{"compound": "cubic InMgCaBa", "space_group": "F-43m", "method": "r2SCAN", "energy of formation [eV per atom]": -0.31}
{"compound": "monoclinic C12H18BaN8O10", "space_group": "C2", "method": "r2SCAN+rVV10", "mean electron mass [electron masses]": 7.70}
{"compound": "orthorhombic IrLa3Te2", "space_group": "Fddd", "method": "r2SCAN+rVV10", "states at the Fermi level per eV per atom of its element (La 5d)": 0.84, "states at the Fermi level per eV per atom of its element (La 4f)": 0.065, "states at the Fermi level per eV per atom of its element (Ir 5d)": 0.071, "states at the Fermi level per eV per atom of its element (Te 5s)": 0.008, "states at the Fermi level per eV per atom of its element (Te 5p)": 0.093}
{"compound": "MoMnP", "space_group": "Pnma", "method": "r2SCAN", "elastic constant (C11) [GPa]": 343, "elastic constant (C12) [GPa]": 192, "elastic constant (C13) [GPa]": 99.1, "elastic constant (C22) [GPa]": 315, "elastic constant (C23) [GPa]": 134, "elastic constant (C33) [GPa]": 307}